{"formula": "MgCd4ZnTe6", "sg": "P3m1, no. 156", "case": "gallium atom occupying a cadmium lattice site (GaCd) (site 3 of 4), 1 of 12 replaced", "xc": "r2SCAN", "cell parameter a [Å]": 4.563, "c-axis length [Å]": 22.52, "average distance from the dopant site to its 4 nearest neighbors [Å]": 2.770, "change in average atomic volume [%]": -0.130}
{"formula": "AuCuSn2", "sg": "P-3m1, no. 164", "case": "(10-10) surface, 11.0 Å thin film", "xc": "r2SCAN", "surface energy σ [J m⁻²]": 0.73}
{"formula": "Ca2LaYGa4Si3Ge", "sg": "Cm, no. 8", "xc": "r2SCAN", "DOS near EF (about ±0.4 eV) [states/eV per atom]": 0.336, "energy relative to the composition-weighted average of Ca2LaYGa4Si4 and Ca2LaYGa4Ge4 in their C2/m forms [meV atom⁻¹]": 2.394}
{"formula": "Li2BaSiSTeSe2", "sg": "Cm, no. 8", "xc": "r2SCAN", "bulk modulus K [GPa]": 34}